Q: What does r²SCAN give for HfSiS4 in C2/m?
A: The incompressibility is 20 GPa.

Q: What does r²SCAN+rVV10 give for PbBi4S7 in P-3m1?
A: The shear modulus of elasticity is 22 GPa and the tensile modulus is 56 GPa.